Relaxed structures from a DFT study of PtAl2 (Fm-3m); fluorite-type structure, under a constant hydrostatic tension of 2 GPa, in tension along [100]

They can include metastable forms, forms that only their symmetry keeps from distorting, and reference structures, such as a clean host or a free molecule. Many lattices were held, and may come from another functional.

The crystal (PtAl2), relaxed in r2SCAN with its tensile strain held at 1% and its other strains free, under a hydrostatic tension of 2 GPa:
{"group": "I4/mmm", "cell": {"a": 4.176, "c": 5.987}, "sites": [["Al", "4d", 0, 0.5, 0.25], ["Pt", "2a", 0, 0, 0]]}

The crystal (PtAl2), relaxed in r2SCAN with its tensile strain held at 2.5% and its other strains free, under a hydrostatic tension of 2 GPa:
{"group": "I4/mmm", "cell": {"a": 4.152, "c": 6.076}, "sites": [["Al", "4d", 0, 0.5, 0.25], ["Pt", "2a", 0, 0, 0]]}

The crystal (PtAl2), relaxed in r2SCAN with its tensile strain held at 5% and its other strains free, under a hydrostatic tension of 2 GPa:
{"group": "I4/mmm", "cell": {"a": 4.113, "c": 6.224}, "sites": [["Al", "4d", 0, 0.5, 0.25], ["Pt", "2a", 0, 0, 0]]}

The crystal (PtAl2), relaxed in r2SCAN with its tensile strain held at 7.5% and its other strains free, under a hydrostatic tension of 2 GPa:
{"group": "I4/mmm", "cell": {"a": 4.075, "c": 6.372}, "sites": [["Al", "4d", 0, 0.5, 0.25], ["Pt", "2a", 0, 0, 0]]}

The crystal (PtAl2), relaxed in r2SCAN with its tensile strain held at 10% and its other strains free, under a hydrostatic tension of 2 GPa:
{"group": "I4/mmm", "cell": {"a": 4.038, "c": 6.52}, "sites": [["Al", "4d", 0, 0.5, 0.25], ["Pt", "2a", 0, 0, 0]]}

The crystal (PtAl2), relaxed in r2SCAN with its tensile strain held at 12.5% and its other strains free, under a hydrostatic tension of 2 GPa:
{"group": "I4/mmm", "cell": {"a": 4.001, "c": 6.669}, "sites": [["Al", "4d", 0, 0.5, 0.25], ["Pt", "2a", 0, 0, 0]]}

The crystal (PtAl2), relaxed in r2SCAN with its tensile strain held at 15% and its other strains free, under a hydrostatic tension of 2 GPa:
{"group": "I4/mmm", "cell": {"a": 3.966, "c": 6.817}, "sites": [["Al", "4d", 0, 0.5, 0.25], ["Pt", "2a", 0, 0, 0]]}

The crystal (PtAl2), relaxed in r2SCAN with its tensile strain held at 17.5% and its other strains free, under a hydrostatic tension of 2 GPa:
{"group": "I4/mmm", "cell": {"a": 3.933, "c": 6.965}, "sites": [["Al", "4d", 0, 0.5, 0.25], ["Pt", "2a", 0, 0, 0]]}

The crystal (PtAl2), relaxed in r2SCAN with its tensile strain held at 20% and its other strains free, under a hydrostatic tension of 2 GPa:
{"group": "I4/mmm", "cell": {"a": 3.903, "c": 7.113}, "sites": [["Al", "4d", 0, 0.5, 0.25], ["Pt", "2a", 0, 0, 0]]}

The crystal (PtAl2), relaxed in r2SCAN with its tensile strain held at 22.5% and its other strains free, under a hydrostatic tension of 2 GPa:
{"group": "I4/mmm", "cell": {"a": 3.875, "c": 7.261}, "sites": [["Al", "4d", 0, 0.5, 0.25], ["Pt", "2a", 0, 0, 0]]}

The crystal (PtAl2), relaxed in r2SCAN with its tensile strain held at 25% and its other strains free, under a hydrostatic tension of 2 GPa:
{"group": "I4/mmm", "cell": {"a": 3.851, "c": 7.409}, "sites": [["Al", "4d", 0, 0.5, 0.25], ["Pt", "2a", 0, 0, 0]]}

The crystal (PtAl2), relaxed in r2SCAN with its tensile strain held at 27.5% and its other strains free, under a hydrostatic tension of 2 GPa:
{"group": "I4/mmm", "cell": {"a": 3.829, "c": 7.558}, "sites": [["Al", "4d", 0, 0.5, 0.25], ["Pt", "2a", 0, 0, 0]]}

The crystal (PtAl2), relaxed in r2SCAN with its tensile strain held at 30% and its other strains free, under a hydrostatic tension of 2 GPa:
{"group": "I4/mmm", "cell": {"a": 3.809, "c": 7.706}, "sites": [["Al", "4d", 0, 0.5, 0.25], ["Pt", "2a", 0, 0, 0]]}

The crystal (PtAl2), relaxed in r2SCAN with its tensile strain held at 32.5% and its other strains free, under a hydrostatic tension of 2 GPa:
{"group": "I4/mmm", "cell": {"a": 3.791, "c": 7.854}, "sites": [["Al", "4d", 0, 0.5, 0.25], ["Pt", "2a", 0, 0, 0]]}

The crystal (PtAl2), relaxed in r2SCAN with its tensile strain held at 35% and its other strains free, under a hydrostatic tension of 2 GPa:
{"group": "I4/mmm", "cell": {"a": 3.779, "c": 8.002}, "sites": [["Al", "4d", 0, 0.5, 0.25], ["Pt", "2a", 0, 0, 0]]}

The crystal (PtAl2), relaxed in r2SCAN with its tensile strain held at 37.5% and its other strains free, under a hydrostatic tension of 2 GPa:
{"group": "I4/mmm", "cell": {"a": 3.766, "c": 8.15}, "sites": [["Al", "4d", 0, 0.5, 0.25], ["Pt", "2a", 0, 0, 0]]}

The crystal (PtAl2), relaxed in r2SCAN with its tensile strain held at 40% and its other strains free, under a hydrostatic tension of 2 GPa:
{"group": "I4/mmm", "cell": {"a": 3.752, "c": 8.299}, "sites": [["Al", "4d", 0, 0.5, 0.25], ["Pt", "2a", 0, 0, 0]]}

The crystal (PtAl2), relaxed in r2SCAN with its tensile strain held at 42.5% and its other strains free, under a hydrostatic tension of 2 GPa:
{"group": "I4/mmm", "cell": {"a": 3.741, "c": 8.447}, "sites": [["Al", "4d", 0, 0.5, 0.25], ["Pt", "2a", 0, 0, 0]]}

The crystal (PtAl2), relaxed in r2SCAN with its tensile strain held at 45% and its other strains free, under a hydrostatic tension of 2 GPa:
{"group": "I4/mmm", "cell": {"a": 3.73, "c": 8.595}, "sites": [["Al", "4d", 0, 0.5, 0.25], ["Pt", "2a", 0, 0, 0]]}

The crystal (PtAl2), relaxed in r2SCAN with its tensile strain held at 47.5% and its other strains free, under a hydrostatic tension of 2 GPa:
{"group": "I4/mmm", "cell": {"a": 3.72, "c": 8.743}, "sites": [["Al", "4d", 0, 0.5, 0.25], ["Pt", "2a", 0, 0, 0]]}

The crystal (PtAl2), relaxed in r2SCAN with its tensile strain held at 50% and its other strains free, under a hydrostatic tension of 2 GPa:
{"group": "I4/mmm", "cell": {"a": 3.71, "c": 8.891}, "sites": [["Al", "4d", 0, 0.5, 0.25], ["Pt", "2a", 0, 0, 0]]}

The crystal (PtAl2), relaxed in r2SCAN with its tensile strain held at 55% and its other strains free, under a hydrostatic tension of 2 GPa:
{"group": "I4/mmm", "cell": {"a": 3.693, "c": 9.188}, "sites": [["Al", "4d", 0, 0.5, 0.25], ["Pt", "2a", 0, 0, 0]]}

The crystal (PtAl2), relaxed in r2SCAN with its tensile strain held at 57.5% and its other strains free, under a hydrostatic tension of 2 GPa:
{"group": "I4/mmm", "cell": {"a": 3.686, "c": 9.336}, "sites": [["Al", "4d", 0, 0.5, 0.25], ["Pt", "2a", 0, 0, 0]]}

The crystal (PtAl2), relaxed in r2SCAN with its tensile strain held at 60% and its other strains free, under a hydrostatic tension of 2 GPa:
{"group": "I4/mmm", "cell": {"a": 3.677, "c": 9.484}, "sites": [["Al", "4d", 0, 0.5, 0.25], ["Pt", "2a", 0, 0, 0]]}

The crystal (PtAl2), relaxed in r2SCAN with its tensile strain held at 52.5% and its other strains free, under a hydrostatic tension of 2 GPa:
{"group": "I4/mmm", "cell": {"a": 3.701, "c": 9.04}, "sites": [["Al", "4d", 0, 0.5, 0.25], ["Pt", "2a", 0, 0, 0]]}

The crystal (PtAl2), relaxed in PBEsol with its tensile strain held at 1% and its other strains free, under a hydrostatic tension of 2 GPa:
{"group": "I4/mmm", "cell": {"a": 4.174, "c": 5.985}, "sites": [["Al", "4d", 0, 0.5, 0.25], ["Pt", "2a", 0, 0, 0]]}

The crystal (PtAl2), relaxed in PBEsol with its tensile strain held at 2.5% and its other strains free, under a hydrostatic tension of 2 GPa:
{"group": "I4/mmm", "cell": {"a": 4.15, "c": 6.074}, "sites": [["Al", "4d", 0, 0.5, 0.25], ["Pt", "2a", 0, 0, 0]]}

The crystal (PtAl2), relaxed in PBEsol with its tensile strain held at 5% and its other strains free, under a hydrostatic tension of 2 GPa:
{"group": "I4/mmm", "cell": {"a": 4.111, "c": 6.222}, "sites": [["Al", "4d", 0, 0.5, 0.25], ["Pt", "2a", 0, 0, 0]]}

The crystal (PtAl2), relaxed in PBEsol with its tensile strain held at 7.5% and its other strains free, under a hydrostatic tension of 2 GPa:
{"group": "I4/mmm", "cell": {"a": 4.073, "c": 6.37}, "sites": [["Al", "4d", 0, 0.5, 0.25], ["Pt", "2a", 0, 0, 0]]}

The crystal (PtAl2), relaxed in PBEsol with its tensile strain held at 10% and its other strains free, under a hydrostatic tension of 2 GPa:
{"group": "I4/mmm", "cell": {"a": 4.035, "c": 6.518}, "sites": [["Al", "4d", 0, 0.5, 0.25], ["Pt", "2a", 0, 0, 0]]}

The crystal (PtAl2), relaxed in PBEsol with its tensile strain held at 12.5% and its other strains free, under a hydrostatic tension of 2 GPa:
{"group": "I4/mmm", "cell": {"a": 3.997, "c": 6.666}, "sites": [["Al", "4d", 0, 0.5, 0.25], ["Pt", "2a", 0, 0, 0]]}

The crystal (PtAl2), relaxed in PBEsol with its tensile strain held at 15% and its other strains free, under a hydrostatic tension of 2 GPa:
{"group": "I4/mmm", "cell": {"a": 3.961, "c": 6.815}, "sites": [["Al", "4d", 0, 0.5, 0.25], ["Pt", "2a", 0, 0, 0]]}

The crystal (PtAl2), relaxed in PBEsol with its tensile strain held at 17.5% and its other strains free, under a hydrostatic tension of 2 GPa:
{"group": "I4/mmm", "cell": {"a": 3.929, "c": 6.963}, "sites": [["Al", "4d", 0, 0.5, 0.25], ["Pt", "2a", 0, 0, 0]]}

The crystal (PtAl2), relaxed in PBEsol with its tensile strain held at 20% and its other strains free, under a hydrostatic tension of 2 GPa:
{"group": "I4/mmm", "cell": {"a": 3.897, "c": 7.111}, "sites": [["Al", "4d", 0, 0.5, 0.25], ["Pt", "2a", 0, 0, 0]]}

The crystal (PtAl2), relaxed in PBEsol with its tensile strain held at 22.5% and its other strains free, under a hydrostatic tension of 2 GPa:
{"group": "I4/mmm", "cell": {"a": 3.869, "c": 7.259}, "sites": [["Al", "4d", 0, 0.5, 0.25], ["Pt", "2a", 0, 0, 0]]}

The crystal (PtAl2), relaxed in PBEsol with its tensile strain held at 25% and its other strains free, under a hydrostatic tension of 2 GPa:
{"group": "I4/mmm", "cell": {"a": 3.844, "c": 7.407}, "sites": [["Al", "4d", 0, 0.5, 0.25], ["Pt", "2a", 0, 0, 0]]}

The crystal (PtAl2), relaxed in PBEsol with its tensile strain held at 27.5% and its other strains free, under a hydrostatic tension of 2 GPa:
{"group": "I4/mmm", "cell": {"a": 3.821, "c": 7.555}, "sites": [["Al", "4d", 0, 0.5, 0.25], ["Pt", "2a", 0, 0, 0]]}

The crystal (PtAl2), relaxed in PBEsol with its tensile strain held at 30% and its other strains free, under a hydrostatic tension of 2 GPa:
{"group": "I4/mmm", "cell": {"a": 3.801, "c": 7.703}, "sites": [["Al", "4d", 0, 0.5, 0.25], ["Pt", "2a", 0, 0, 0]]}

The crystal (PtAl2), relaxed in PBEsol with its tensile strain held at 32.5% and its other strains free, under a hydrostatic tension of 2 GPa:
{"group": "I4/mmm", "cell": {"a": 3.782, "c": 7.852}, "sites": [["Al", "4d", 0, 0.5, 0.25], ["Pt", "2a", 0, 0, 0]]}

The crystal (PtAl2), relaxed in PBEsol with its tensile strain held at 35% and its other strains free, under a hydrostatic tension of 2 GPa:
{"group": "I4/mmm", "cell": {"a": 3.77, "c": 8.0}, "sites": [["Al", "4d", 0, 0.5, 0.25], ["Pt", "2a", 0, 0, 0]]}

The crystal (PtAl2), relaxed in PBEsol with its tensile strain held at 37.5% and its other strains free, under a hydrostatic tension of 2 GPa:
{"group": "I4/mmm", "cell": {"a": 3.757, "c": 8.148}, "sites": [["Al", "4d", 0, 0.5, 0.25], ["Pt", "2a", 0, 0, 0]]}

The crystal (PtAl2), relaxed in PBEsol with its tensile strain held at 40% and its other strains free, under a hydrostatic tension of 2 GPa:
{"group": "I4/mmm", "cell": {"a": 3.743, "c": 8.296}, "sites": [["Al", "4d", 0, 0.5, 0.25], ["Pt", "2a", 0, 0, 0]]}

The crystal (PtAl2), relaxed in PBEsol with its tensile strain held at 42.5% and its other strains free, under a hydrostatic tension of 2 GPa:
{"group": "I4/mmm", "cell": {"a": 3.732, "c": 8.444}, "sites": [["Al", "4d", 0, 0.5, 0.25], ["Pt", "2a", 0, 0, 0]]}

The crystal (PtAl2), relaxed in PBEsol with its tensile strain held at 45% and its other strains free, under a hydrostatic tension of 2 GPa:
{"group": "I4/mmm", "cell": {"a": 3.722, "c": 8.592}, "sites": [["Al", "4d", 0, 0.5, 0.25], ["Pt", "2a", 0, 0, 0]]}

The crystal (PtAl2), relaxed in PBEsol with its tensile strain held at 47.5% and its other strains free, under a hydrostatic tension of 2 GPa:
{"group": "I4/mmm", "cell": {"a": 3.711, "c": 8.74}, "sites": [["Al", "4d", 0, 0.5, 0.25], ["Pt", "2a", 0, 0, 0]]}

The crystal (PtAl2), relaxed in PBEsol with its tensile strain held at 50% and its other strains free, under a hydrostatic tension of 2 GPa:
{"group": "I4/mmm", "cell": {"a": 3.701, "c": 8.889}, "sites": [["Al", "4d", 0, 0.5, 0.25], ["Pt", "2a", 0, 0, 0]]}

The crystal (PtAl2), relaxed in PBEsol with its tensile strain held at 55% and its other strains free, under a hydrostatic tension of 2 GPa:
{"group": "I4/mmm", "cell": {"a": 3.684, "c": 9.185}, "sites": [["Al", "4d", 0, 0.5, 0.25], ["Pt", "2a", 0, 0, 0]]}

The crystal (PtAl2), relaxed in PBEsol with its tensile strain held at 57.5% and its other strains free, under a hydrostatic tension of 2 GPa:
{"group": "I4/mmm", "cell": {"a": 3.678, "c": 9.333}, "sites": [["Al", "4d", 0, 0.5, 0.25], ["Pt", "2a", 0, 0, 0]]}

The crystal (PtAl2), relaxed in PBEsol with its tensile strain held at 60% and its other strains free, under a hydrostatic tension of 2 GPa:
{"group": "I4/mmm", "cell": {"a": 3.667, "c": 9.481}, "sites": [["Al", "4d", 0, 0.5, 0.25], ["Pt", "2a", 0, 0, 0]]}

The crystal (PtAl2), relaxed in PBEsol with its tensile strain held at 52.5% and its other strains free, under a hydrostatic tension of 2 GPa:
{"group": "I4/mmm", "cell": {"a": 3.693, "c": 9.037}, "sites": [["Al", "4d", 0, 0.5, 0.25], ["Pt", "2a", 0, 0, 0]]}

The crystal (PtAl2), relaxed in RPBE with its tensile strain held at 1% and its other strains free, under a hydrostatic tension of 2 GPa:
{"group": "I4/mmm", "cell": {"a": 4.234, "c": 6.07}, "sites": [["Al", "4d", 0, 0.5, 0.25], ["Pt", "2a", 0, 0, 0]]}

The crystal (PtAl2), relaxed in RPBE with its tensile strain held at 2.5% and its other strains free, under a hydrostatic tension of 2 GPa:
{"group": "I4/mmm", "cell": {"a": 4.21, "c": 6.16}, "sites": [["Al", "4d", 0, 0.5, 0.25], ["Pt", "2a", 0, 0, 0]]}

The crystal (PtAl2), relaxed in RPBE with its tensile strain held at 5% and its other strains free, under a hydrostatic tension of 2 GPa:
{"group": "I4/mmm", "cell": {"a": 4.17, "c": 6.311}, "sites": [["Al", "4d", 0, 0.5, 0.25], ["Pt", "2a", 0, 0, 0]]}

The crystal (PtAl2), relaxed in RPBE with its tensile strain held at 7.5% and its other strains free, under a hydrostatic tension of 2 GPa:
{"group": "I4/mmm", "cell": {"a": 4.132, "c": 6.461}, "sites": [["Al", "4d", 0, 0.5, 0.25], ["Pt", "2a", 0, 0, 0]]}

The crystal (PtAl2), relaxed in RPBE with its tensile strain held at 10% and its other strains free, under a hydrostatic tension of 2 GPa:
{"group": "I4/mmm", "cell": {"a": 4.093, "c": 6.611}, "sites": [["Al", "4d", 0, 0.5, 0.25], ["Pt", "2a", 0, 0, 0]]}

The crystal (PtAl2), relaxed in RPBE with its tensile strain held at 12.5% and its other strains free, under a hydrostatic tension of 2 GPa:
{"group": "I4/mmm", "cell": {"a": 4.056, "c": 6.762}, "sites": [["Al", "4d", 0, 0.5, 0.25], ["Pt", "2a", 0, 0, 0]]}

The crystal (PtAl2), relaxed in RPBE with its tensile strain held at 15% and its other strains free, under a hydrostatic tension of 2 GPa:
{"group": "I4/mmm", "cell": {"a": 4.022, "c": 6.912}, "sites": [["Al", "4d", 0, 0.5, 0.25], ["Pt", "2a", 0, 0, 0]]}

The crystal (PtAl2), relaxed in RPBE with its tensile strain held at 17.5% and its other strains free, under a hydrostatic tension of 2 GPa:
{"group": "I4/mmm", "cell": {"a": 3.988, "c": 7.062}, "sites": [["Al", "4d", 0, 0.5, 0.25], ["Pt", "2a", 0, 0, 0]]}

The crystal (PtAl2), relaxed in RPBE with its tensile strain held at 20% and its other strains free, under a hydrostatic tension of 2 GPa:
{"group": "I4/mmm", "cell": {"a": 3.958, "c": 7.212}, "sites": [["Al", "4d", 0, 0.5, 0.25], ["Pt", "2a", 0, 0, 0]]}

The crystal (PtAl2), relaxed in RPBE with its tensile strain held at 22.5% and its other strains free, under a hydrostatic tension of 2 GPa:
{"group": "I4/mmm", "cell": {"a": 3.931, "c": 7.363}, "sites": [["Al", "4d", 0, 0.5, 0.25], ["Pt", "2a", 0, 0, 0]]}

The crystal (PtAl2), relaxed in RPBE with its tensile strain held at 25% and its other strains free, under a hydrostatic tension of 2 GPa:
{"group": "I4/mmm", "cell": {"a": 3.905, "c": 7.513}, "sites": [["Al", "4d", 0, 0.5, 0.25], ["Pt", "2a", 0, 0, 0]]}

The crystal (PtAl2), relaxed in RPBE with its tensile strain held at 27.5% and its other strains free, under a hydrostatic tension of 2 GPa:
{"group": "I4/mmm", "cell": {"a": 3.883, "c": 7.663}, "sites": [["Al", "4d", 0, 0.5, 0.25], ["Pt", "2a", 0, 0, 0]]}

The crystal (PtAl2), relaxed in RPBE with its tensile strain held at 30% and its other strains free, under a hydrostatic tension of 2 GPa:
{"group": "I4/mmm", "cell": {"a": 3.86, "c": 7.813}, "sites": [["Al", "4d", 0, 0.5, 0.25], ["Pt", "2a", 0, 0, 0]]}

The crystal (PtAl2), relaxed in RPBE with its tensile strain held at 32.5% and its other strains free, under a hydrostatic tension of 2 GPa:
{"group": "I4/mmm", "cell": {"a": 3.846, "c": 7.964}, "sites": [["Al", "4d", 0, 0.5, 0.25], ["Pt", "2a", 0, 0, 0]]}

The crystal (PtAl2), relaxed in RPBE with its tensile strain held at 35% and its other strains free, under a hydrostatic tension of 2 GPa:
{"group": "I4/mmm", "cell": {"a": 3.833, "c": 8.114}, "sites": [["Al", "4d", 0, 0.5, 0.25], ["Pt", "2a", 0, 0, 0]]}

The crystal (PtAl2), relaxed in RPBE with its tensile strain held at 37.5% and its other strains free, under a hydrostatic tension of 2 GPa:
{"group": "I4/mmm", "cell": {"a": 3.823, "c": 8.264}, "sites": [["Al", "4d", 0, 0.5, 0.25], ["Pt", "2a", 0, 0, 0]]}

The crystal (PtAl2), relaxed in RPBE with its tensile strain held at 40% and its other strains free, under a hydrostatic tension of 2 GPa:
{"group": "I4/mmm", "cell": {"a": 3.809, "c": 8.414}, "sites": [["Al", "4d", 0, 0.5, 0.25], ["Pt", "2a", 0, 0, 0]]}

The crystal (PtAl2), relaxed in RPBE with its tensile strain held at 42.5% and its other strains free, under a hydrostatic tension of 2 GPa:
{"group": "I4/mmm", "cell": {"a": 3.799, "c": 8.565}, "sites": [["Al", "4d", 0, 0.5, 0.25], ["Pt", "2a", 0, 0, 0]]}

The crystal (PtAl2), relaxed in RPBE with its tensile strain held at 45% and its other strains free, under a hydrostatic tension of 2 GPa:
{"group": "I4/mmm", "cell": {"a": 3.79, "c": 8.715}, "sites": [["Al", "4d", 0, 0.5, 0.25], ["Pt", "2a", 0, 0, 0]]}

The crystal (PtAl2), relaxed in RPBE with its tensile strain held at 47.5% and its other strains free, under a hydrostatic tension of 2 GPa:
{"group": "I4/mmm", "cell": {"a": 3.781, "c": 8.865}, "sites": [["Al", "4d", 0, 0.5, 0.25], ["Pt", "2a", 0, 0, 0]]}

The crystal (PtAl2), relaxed in RPBE with its tensile strain held at 50% and its other strains free, under a hydrostatic tension of 2 GPa:
{"group": "I4/mmm", "cell": {"a": 3.773, "c": 9.015}, "sites": [["Al", "4d", 0, 0.5, 0.25], ["Pt", "2a", 0, 0, 0]]}

The crystal (PtAl2), relaxed in RPBE with its tensile strain held at 55% and its other strains free, under a hydrostatic tension of 2 GPa:
{"group": "I4/mmm", "cell": {"a": 3.759, "c": 9.316}, "sites": [["Al", "4d", 0, 0.5, 0.25], ["Pt", "2a", 0, 0, 0]]}

The crystal (PtAl2), relaxed in RPBE with its tensile strain held at 57.5% and its other strains free, under a hydrostatic tension of 2 GPa:
{"group": "I4/mmm", "cell": {"a": 3.752, "c": 9.466}, "sites": [["Al", "4d", 0, 0.5, 0.25], ["Pt", "2a", 0, 0, 0]]}

The crystal (PtAl2), relaxed in RPBE with its tensile strain held at 60% and its other strains free, under a hydrostatic tension of 2 GPa:
{"group": "I4/mmm", "cell": {"a": 3.745, "c": 9.616}, "sites": [["Al", "4d", 0, 0.5, 0.25], ["Pt", "2a", 0, 0, 0]]}

The crystal (PtAl2), relaxed in RPBE with its tensile strain held at 52.5% and its other strains free, under a hydrostatic tension of 2 GPa:
{"group": "I4/mmm", "cell": {"a": 3.766, "c": 9.166}, "sites": [["Al", "4d", 0, 0.5, 0.25], ["Pt", "2a", 0, 0, 0]]}
